First-principles data

Calculations on N substituting for O in a sheet of Tl2O (6.25% N) with DFT-PBEsol yield an electron affinity of 4.48 eV. Calculations on the (100) facet of rutile HfO2 [P42/mnm, No. 136] (9.7 Å film) with DFT-PBEsol yield an electron affinity of 3.73 eV. As measured, HfO2 (phase not stated) has an electron affinity of 2.5 eV.